Calculated properties

Crystal  Case  Theory  Remark  Thermodynamic transition level (+2/+1) with respect to the valence band maximum of orthorhombic Hf0.5Zr0.5O2 [eV]
interface-adjacent O vacancy for o-Hf0.5Zr0.5O2(100) on a-SiO2  z = 2.1 Å into a-SiO2 (z = 0 at interface 2), bonding neighbors: 2 Si  TASK  one site in one model; a metastable level in HSE06; not converged with the cell's size; the same calculation in HSE06 missed its lab check  1.86